{"compound": "Sn solute at the fcc Ir Σ5 (001) twist boundary", "system": "on Ir sites, solute coverage 1.35 atoms/nm²", "method": "LAK + Landauer transport", "remark": "the same calculation in r2SCAN missed its lab check on pure metals' clean boundaries; may not be converged", "increase in resistance-area product over the clean boundary [fΩ m²]": 0.153, "specific resistance [fΩ m²]": 0.777, "mean electron reflection probability [%]": 60.8, "Landauer G/A [×10¹⁵ S/m²]": 0.7820}
{"compound": "Mn substituting for Al at the Σ5 (310)[001] symmetric tilt grain boundary in θ-CuAl2", "system": "solute concentration per unit boundary area: 1.1 nm⁻²", "method": "PBEsol + Landauer transport", "remark": "the same calculation in r2SCAN missed its lab check on pure metals' clean boundaries; may include another fault beside the boundary; what a magnetic solute adds depends strongly on the functional; may not be converged", "increase in resistance-area product over the clean boundary [fΩ m²]": 0.11, "specific resistance [fΩ m²]": 0.557, "mean electron reflection probability [%]": 34.8, "Landauer G/A [×10¹⁵ S/m²]": 0.6240}